Simulation summary

DFT (PBE) run on Ba2InBi (Amm2), +2.4% shear strain between [100] and [001] finished: electronic density of states near the Fermi level (within about 0.2 eV) = 0.641 states/eV per atom, average v_F = 3.075 10⁵ m/s, energy relative to the unstrained structure = 0.772 meV/atom, shear stress τ = 0.246 GPa
DFT (PBEsol) run on Al₆PAs₂Sb₃ (P3m1, no. 156), under biaxial strain of +2.25% in the (0001) plane finished: harmonic average of the effective mass of holes over crystal directions = 0.234 m_0, energy relative to the unstrained structure = 10.17 meV/atom, average in-plane normal stress (+ tensile, − compressive) = 2.771 GPa